DFT results

MgCu2SiS4 in Pmn21, Ca-for-Mg substitution, 1 in every 4 substituted
functional: r²SCANh
computed widest band gap in the vicinity of the Fermi level: 2.989 eV
computed energy gap between occupied and unoccupied states: 2.989 eV
experimental value: undoped MgCu2SiS4 (orthorhombic, Pmn21): band gap = 3.2 eV

hafnium zirconium platinum telluride (HfZr2PtTe8) in P3m1, Bi-for-Te substitution (site 3 of 8), 1 in every 32 substituted
functional: r²SCAN+D3(BJ)
remark: doubtful
density of states N(E) averaged over approximately EF ± 0.4 eV: 0.244 states/eV per atom

Sc3SiSe, thin film exposing the (100) face, ~15 Å thick, indexed on the ordered crystal's axes, outermost Sc replaced by Fe
functional: GGA-PBEsol
average nearest-neighbour interatomic distance: 2.556 Å
distance between the outermost atomic planes: 12.86 Å
substituent–host NN distance in the slab: 2.297 Å

hexagonal La2O3, Ti-for-La substitution, 1 in every 18 substituted
functional: GGA-PBEsol
computed widest band gap in the vicinity of the Fermi level: 3.428 eV
computed energy gap between occupied and unoccupied states: 0.000 eV
experimental value: undoped La2O3 (P-3m1): band gap = 6.0 eV (indirect, approximate)